PBEsol on HSE06 geometries gives an O vacancy defect in monoclinic hafnia (charge +1, spin 1/2, on the O site with 3 Hf at a mean 2.08 Å, about C1 symmetry, nucleus: Hf with 7 O at 2.04 to 2.25 Å, 3.39 Å from the atom with the most spin) (remark: hardly checked against measurements for such a metal; the orbital term is left out, and may be large; the isotropic part lacks core polarization) a ¹⁷⁷Hf Fermi contact hyperfine interaction of 16.3 MHz and a ¹⁷⁷Hf anisotropic hyperfine parameter b (A∥ = a + 2b) of 0.41 MHz.